orthorhombic Rb$_{2}$Mg$_{5}$As$_{4}$ in Cmcm, #63, arsenic self-interstitial (As$_\text{i}$) by r2SCAN+rVV10 with HSE06 band edges => zero phonon line (electron capture at charge 0) 0.87 eV, relaxation energy (electron capture at charge 0) 0.34 eV, mean phonon energy (electron capture at charge 0) 32 meV, lower bound on the Huang Rhys factor (electron capture at charge 0) 10.7, classical barrier to nonradiative capture (electron capture at charge 0) 0.21 eV, emission peak if radiative (electron capture at charge 0) 0.53 eV